Q: What does r2SCAN on r2SCAN+rVV10 geometries give for a surface Cu atom (bonded to 9 Cu, and to Ge of the adsorbate; level with the adsorbate-free surface's top heavy atom) beside reacted GeF4 (split into F3Ge (on Cu) and F (on Cu)) on pristine copper (111) substrate (coverage 1.14 per nm²) (remark: other products may be lower)?
A: The Bader charge of Cu (ground state) is -0.07 e and the Bader charge of Cu (with the core hole, counting its charge) is 0.44 e.